Calculated properties

Compound & Case & Functional & Mean Bader charge of Nd [e] & Mean Bader charge of Zr [e] & Mean Bader charge of O [e] \\
\hline
antipolar Pbca-ZrO$_2$ with 6.25% of the host cations replaced by neodymium and 1.56% of the oxygen sites left vacant to compensate & clamped to the polar phase's (001) plane at +2% biaxial strain, in its own lowest orientation, one quasi-random Zr30Nd2O63 cell & r2SCAN+rVV10 & 2.20 & 2.68 & -1.35 \\